Computed values

PET-OMAD-S (machine-learned potential) gives Ti6PdSn (Pm-3, #200) an E_form of -0.35 eV per atom.
PET-OMAD-S (machine-learned potential) predicts that BaAg2SiSe4 (I-42m, #121) has an E_form of -0.76 eV per atom.